{"formula": "PdPtCuGe", "sg": "F-43m", "xc": "r2SCAN meta-GGA", "ΔHf [eV per atom]": -0.28}
{"formula": "NiTiTaO6", "sg": "P42nm", "xc": "r2SCAN+U", "E above hull [meV per atom]": 75, "theoretical density [g/cm^3]": 6.67, "formation enthalpy with spin-orbit coupling [eV per atom]": -2.561}
{"formula": "TaW₇", "sg": "R3̄m, rhombohedral", "xc": "r2SCAN meta-GGA", "imaginary part of the interband dielectric function at 0.5 eV": 35, "imaginary part of the interband dielectric function at 0.75 eV": 24, "imaginary part of the interband dielectric function at 1 eV": 24, "imaginary part of the interband dielectric function at 1.25 eV": 30, "imaginary part of the interband dielectric function at 1.5 eV": 30, "imaginary part of the interband dielectric function at 2 eV": 24}
{"formula": "ordered Ge₀.₀₆₂₅Si₀.₉₃₇₅", "sg": "P1̄, triclinic", "xc": "r2SCAN meta-GGA", "bandgap pressure coefficient αP [meV/GPa]": -17.5, "theoretical band gap volume deformation potential [eV]": 1.67, "bulk modulus (K) [GPa]": 95.5}
{"formula": "CeTh₃S₈", "sg": "I4/mmm, tetragonal", "xc": "r2SCAN shifted to the HSE06 gap", "theoretical onset energy in excess of the band gap Eg [eV]": 0.17, "direct-transition absorption onset at α = 10 × 10⁴ cm⁻¹ [eV]": 2.05, "coefficient of direct absorption for 589 nm light [per μm]": 15, "photovoltaic efficiency limit of a 0.5 μm film from direct optical transitions [%]": 22.3}
{"formula": "Hf₂ZrNi₄As₄", "sg": "Pm, monoclinic", "xc": "r2SCAN meta-GGA", "elastic stiffness constant C11 [GPa]": 224, "elastic stiffness constant C12 [GPa]": 99.6, "elastic stiffness constant C13 [GPa]": 100, "elastic stiffness constant C22 [GPa]": 234, "elastic stiffness constant C23 [GPa]": 113, "elastic stiffness constant C33 [GPa]": 260}
{"formula": "Mg₃RhIn₄", "sg": "I4/mmm, tetragonal", "xc": "r2SCAN meta-GGA", "absorption cross section per particle volume (C_abs/V) for a small sphere immersed in water, 400 to 700 nm [μm²/μm³]": 12, "absorption cross section per particle volume (C_abs/V) for a small sphere immersed in water, 700 to 1350 nm [μm²/μm³]": 3.4}
{"formula": "Ba₆TeSe₂S₃", "sg": "C2/m, monoclinic", "xc": "r2SCAN + SOC", "hole-band spin splitting [meV]": 0.00, "linear-in-k valence-band spin-splitting parameter [eV Å]": 0.00, "CB spin splitting [meV]": 0.00, "conduction band spin splitting parameter αc [eV Å]": 0.00}
{"formula": "Fr3LaNb2O8", "sg": "P-3m1", "xc": "HSE06 hybrid DFT", "theoretical direct gap Eg^dir [eV]": 5.73, "theoretical band-gap energy (incl. SOC) [eV]": 5.64, "theoretical minimum vertical band gap in the presence of SOC [eV]": 5.68}
{"formula": "Fe₅RhAl₆", "sg": "Cmmm, orthorhombic", "xc": "r2SCAN meta-GGA", "closest Fe–Al contact distance [Å]": 2.53, "closest Rh–Al contact distance [Å]": 2.55}
{"formula": "Ti₃BBi", "sg": "P6₃/mmc, hexagonal", "xc": "r2SCAN meta-GGA", "Drude plasma frequency [eV]": 2.00, "square root of the mean-square Fermi velocity [×10⁵ m/s]": 2.57, "electrical resistivity times electron MFP [×10⁻¹⁶ Ω m²]": 33.6, "lowest plasma frequency ωp [eV]": 1.95, "maximum Drude plasma frequency [eV]": 2.02, "best-axis ρλ [×10⁻¹⁶ Ω m²]": 33.4}
{"formula": "KCuS", "sg": "Pnma, orthorhombic", "xc": "r2SCAN+rVV10", "elastic stiffness constant C44 [GPa]": 8.8, "elastic stiffness constant C55 [GPa]": 8.8, "elastic stiffness constant C66 [GPa]": 3.6}
{"formula": "Sr₂RhPt", "sg": "Amm2, orthorhombic", "xc": "r2SCAN meta-GGA", "unscreened free-electron (Drude) plasma energy [eV]": 3.15, "lowest of the three principal unscreened plasma energies [eV]": 2.22, "lowest bulk plasmon energy [eV]": 6.60, "percentage of solar radiation absorbed by an opaque slab [%]": 57, "daylight transmittance of a 10 nm film [%]": 35, "width of the energy range where the principal components of Re ε differ in sign [eV]": 0.00}
{"formula": "Y₆GaSe₂S₃", "sg": "C2/m, monoclinic", "xc": "r2SCAN meta-GGA", "unscreened free-electron (Drude) plasma energy [eV]": 4.04, "lowest of the three principal unscreened plasma energies [eV]": 3.90, "lowest bulk plasmon energy [eV]": 16.99, "percentage of solar radiation absorbed by an opaque slab [%]": 54, "daylight transmittance of a 10 nm film [%]": 51, "width of the energy range where the principal components of Re ε differ in sign [eV]": 0.00}
{"formula": "Ru3Se8", "sg": "R-3", "xc": "r2SCAN meta-GGA", "theoretical Eg [eV]": 0.00}
{"formula": "Y₃CuSiS₇", "sg": "P6₃, hexagonal", "xc": "r2SCAN meta-GGA", "Y 4d orbital occupancy per atom": 1.8, "Cu 3d orbital occupancy per atom": 9.7, "DOS-weighted average of E − E_VBM over occupied Cu 3d states [eV]": -1.78, "Si 3p orbital occupancy per atom": 2.2, "S 3p orbital occupancy per atom": 4.7, "DOS-weighted average of E − E_VBM over occupied S 3p states [eV]": -2.79}
{"formula": "Ta2NiB2", "sg": "Immm", "xc": "r2SCAN meta-GGA", "Bader volume averaged over Ta sites [Å^3]": 12.5, "Bader volume averaged over Ni sites [Å^3]": 11.2, "Bader volume averaged over B sites [Å^3]": 9.4}
{"formula": "Cs₃KAu₂O", "sg": "Immm, orthorhombic", "xc": "r2SCAN meta-GGA", "electron DOS effective mass [m0]": 0.92, "effective density of states for electrons at T = 300 K [cm^-3]": 2.2e+19, "E_CB2 − E_CB1 [eV]": 0.22, "mh [m0]": 1.1, "hole density-of-states effective mass [m0]": 4.6, "effective density of states in the valence band at 300 K [cm^-3]": 2.5e+20}
{"formula": "HfRuPt₂", "sg": "P4/mmm, tetragonal", "xc": "r2SCAN meta-GGA", "G [GPa]": 143, "E [GPa]": 361, "Poisson coefficient": 0.27, "theoretical density [g/cm^3]": 17.8, "bulk modulus (K) [GPa]": 256, "elastic anisotropy index Aᵁ": 0.37}
{"formula": "Ca₂MnCl₆", "sg": "Pnnm, orthorhombic", "xc": "r2SCAN+U+rVV10", "magnetic moment per atom [μ_B/atom]": 0.56}
{"formula": "Li₂SrPaF₈", "sg": "I4̄, tetragonal", "xc": "r2SCAN shifted to the HSE06 gap", "long-wavelength refractive index": 1.48, "electronic contribution to the dielectric constant": 2.18, "real refractive index (589 nm)": 1.49, "long-wavelength refractive-index anisotropy": 0.020, "589 nm birefringence": 0.021, "reciprocal dispersive power": 89}
{"formula": "CaZnOSe", "sg": "Cmc21", "xc": "r2SCAN meta-GGA", "Pugh's ductility index (B/G)": 2.04, "longitudinal elastic wave velocity (vl) [km s⁻¹]": 5.12, "shear wave velocity [km s⁻¹]": 2.79, "Debye-averaged speed of sound [km s⁻¹]": 3.11, "Debye temperature θD [K]": 347, "minimum lattice thermal conductivity [W/(m K)]": 0.84}
{"formula": "K₂PtO₂", "sg": "Cmc2₁, orthorhombic", "xc": "r2SCAN meta-GGA", "ΔHf [eV per atom]": -1.21}
{"formula": "orthorhombic perovskite SrTcO₃", "sg": "Pnma, orthorhombic", "xc": "r2SCAN meta-GGA", "avg. Bader charge (Sr) [e]": 1.63, "avg. Bader charge (Tc) [e]": 2.10, "avg. Bader charge (O) [e]": -1.24}